Calculated properties

Crystal  Symmetry  Case  Method  Result  measured
WMo3Se4Te4  P3m1, no. 156  sulfur substituting for tellurium (S(Te)) (site 2 of 4), on 1 of 12 sublattice sites  rVV10  lattice constant a 3.455 Å; lattice constant c 27.36 Å; mean distance from the doped site to its 3 nearest neighbours 2.440 Å; change in volume per atom -1.188 %  -
CuZnSe2  R3m, no. 160  phosphorus substituting for selenium (P(Se)) (next to 3 Cu and 1 Zn), dopant: P, 7.14%  PBEsol  lattice constant a 3.876 Å; lattice constant c 19.20 Å; mean distance from the doped site to its 4 nearest neighbours 2.258 Å; change in volume per atom -1.017 %  -
Sn5Si9  Cm, no. 8  bismuth substituting for tin (Bi(Sn)) (site 3 of 5), on 1 of 15 sublattice sites  PBE  lattice constant a 7.240 Å; lattice constant b 4.176 Å; lattice constant c 24.11 Å; mean distance from the doped site to its 4 nearest neighbours 2.783 Å; change in volume per atom 0.894 %  -
Mo2SSe2Te  P3m1, no. 156  iodine substituting for tellurium (I(Te)), biaxial ε_∥ = +1.5% on (0001), doping level 1/4  PBE+D3(BJ)  lattice constant a 3.348 Å; lattice constant c 12.71 Å; change in volume per atom 0.038 %  -
CdHgSe2  P3m1, no. 156  -  PBEsol  lattice constant a 4.327 Å; lattice constant c 14.12 Å  -
HfZrTi2N4  P-1, no. 2  molybdenum substituting for titanium (Mo(Ti)), on 1 of 8 sublattice sites  r2SCAN  lattice constant a 3.133 Å; lattice constant b 5.350 Å; lattice constant c 5.441 Å; mean distance from the doped site to its 6 nearest neighbours 2.239 Å; change in volume per atom 0.265 %  -
rocksalt TaC  Fm-3m, no. 225  -  PBE  lattice constant a 4.474 Å; density 14.31 g/cm³; mean distance to the nearest neighbour 2.237 Å; shortest distance between two atoms 2.237 Å  a = 4.454 Å (NaCl type, powder, 300 K, X-ray diffraction), density 14.5 g/cm³ (cubic, 293 K)
TiHfCN  I-4m2, no. 119  -  r2SCAN  lattice constant a 4.445 Å; lattice constant c 8.927 Å  -
Cs4SnS4  P-43m, no. 215  chlorine substituting for sulfur (Cl(S)), on 1 of 16 sublattice sites  PBE  lattice constant a 7.237 Å; mean distance from the doped site to its nearest neighbour 3.445 Å; change in volume per atom 4.208 %  -
HfTi3O8  C222, no. 21  -  LDA  lattice constant a 5.362 Å; lattice constant b 9.759 Å; lattice constant c 5.368 Å  -
Ga4As3P  P-43m  -  PBEsol  lattice constant a 5.603 Å  -
PdZn3  P-6m2, no. 187  -  r2SCAN  lattice constant a 2.814 Å; lattice constant c 8.400 Å  -
LaYAl2O6  R32, no. 155  barium substituting for lanthanum (Ba(La)), on 1 of 4 sublattice sites  PBE  lattice constant a 5.383 Å; lattice constant c 13.06 Å; mean distance from the doped site to its 3 nearest neighbours 2.561 Å; change in volume per atom 1.247 %  -
ScTaO4  Pc, no. 7  nitrogen substituting for oxygen (N(O)) (site 1 of 4), dopant: N, 6.25%  r2SCAN  lattice constant a 5.061 Å; lattice constant b 5.101 Å; lattice constant c 5.157 Å; mean distance from the doped site to its 4 nearest neighbours 2.210 Å; change in volume per atom 0.406 %  -
cubic PdSe2  -  sulfur substituting for selenium (S(Se)), on 1 of 16 sublattice sites  r2SCAN  lattice constant a 6.219 Å; mean distance from the doped site to its 4 nearest neighbours 2.492 Å; change in volume per atom -0.832 %  -
ZrSnO4  Cmmm, no. 65  aluminum substituting for tin (Al(Sn)), on 1 of 4 sublattice sites  LDA  lattice constant a 6.710 Å; lattice constant b 6.751 Å; lattice constant c 3.159 Å; mean distance from the doped site to its 6 nearest neighbours 1.946 Å; change in volume per atom -2.752 %  -
TaMoS2Se2  P3m1, no. 156  chlorine substituting for sulfur (Cl(S)) (next to 3 Mo), doped with 12.5% chlorine and biaxially strained by -1.5% in the (0001) plane  PBE+D3(BJ)  lattice constant a 3.241 Å; lattice constant c 12.24 Å; mean distance from the doped site to its 3 nearest neighbours 2.470 Å; change in volume per atom -1.333 %  -
orthorhombic PdSi  -  carbon substituting for silicon (C(Si)), on 1 of 16 sublattice sites  PBE  lattice constant a 5.671 Å; lattice constant b 3.354 Å; lattice constant c 6.387 Å; mean distance from the doped site to its 8 nearest neighbours 2.623 Å; change in volume per atom 0.912 %  -
SnGe  P3m1, no. 156  antimony substituting for germanium (Sb(Ge)) (next to 4 Ge), on 1 of 12 sublattice sites  PBE  lattice constant a 4.447 Å; lattice constant c 10.81 Å; mean distance from the doped site to its 4 nearest neighbours 2.779 Å; change in volume per atom 2.438 %  -
Pb3S2Se  I4/mmm  -  PBE  lattice constant a 4.301 Å; lattice constant c 18.23 Å  -
α-Zr  P6_3/mmc, no. 194  substitutional niobium atom (Nb(Zr)), on 1 of 36 sublattice sites  r2SCAN  lattice constant a 3.237 Å; lattice constant c 5.143 Å; mean distance from the doped site to its 12 nearest neighbours 3.173 Å; change in volume per atom -0.729 %  -
Cr3Ge  Pm-3n, no. 223  vanadium substituting for chromium, dopant: V, 4.17%  PBEsol  lattice constant a 4.535 Å; mean distance from the doped site to its 14 nearest neighbours 2.642 Å; change in volume per atom 0.420 %  -
Ti6C5N  C2/m, no. 12  oxygen substituting for carbon (O(C)) (site 1 of 3), on 1 of 15 sublattice sites  LDA  lattice constant a 5.200 Å; lattice constant b 8.996 Å; lattice constant c 5.194 Å; mean distance from the doped site to its 6 nearest neighbours 2.161 Å; change in volume per atom -0.248 %  -
MgCu2-type HfMo2  -  niobium substituting for hafnium (Nb(Hf)), on 1 of 8 sublattice sites  PBEsol  lattice constant a 7.482 Å; mean distance from the doped site to its 16 nearest neighbours 3.128 Å; change in volume per atom -0.495 %  -